First-principles data

Task: estimate the DD-PBE0 on HSE06 geometries result for a Si vacancy complexed with an O substitutional on C in 3C-SiC (space group F-43m, No. 216) (3C polytype, charge 0, spin 1, about C3v symmetry, nucleus: Si with 4 C at 1.83 to 1.91 Å, 1.83 Å from the atom with the most spin, mean of 6 alike).
Answer: Voronoi atomic spin population ρ 0.011 electrons

Q: What does LAK on r2SCAN geometries give for an O atom (bonded to 2 In and 2 Ga; 3.14 Å from the defect) at interstitial H (charge -1; as a hydroxyl; nearest metals In at 2.6 Å, In at 2.7 Å, Ga at 2.8 Å, In at 2.8 Å and In at 3.0 Å) in melt-quenched amorphous InGaZnO4 (quench rate 270 K/ps) (remark: such values missed their lab check; a learned potential made the glass; metals trap two of the electrons, and in HSE06 such forms are almost never as stable as charge +1; includes a lasting rearrangement of the glass)?
A: The oxygen-17 quadrupolar coupling C_Q is 1.96 MHz.

Task: estimate the ωB97M-V//ωB97X-D3(BJ) result for gas-phase dissociative attachment (e + RuO(OH)2 → OH + RuO(OH)⁻) (remark: not checked against measurements; a ground state's spin is unsure).
Answer: 0 K thermochemical threshold energy 1.72 eV

Task: estimate the ωB97X-D3(BJ) result for the gas-phase ligand-exchange TS for VOCl3 + Al(CH3)3 → VO(CH3)Cl2 + Al(CH3)2Cl (singlet path).
Answer: breaking V–Cl bond length 2.24 Å, V–Cl Mayer BO (bond being broken) 1.04, breaking Al–C bond length 2.94 Å, Al–C Mayer BO (bond being broken) 0.09, forming V–C bond length 2.10 Å and MBO(V···C) for the bond being formed 1.03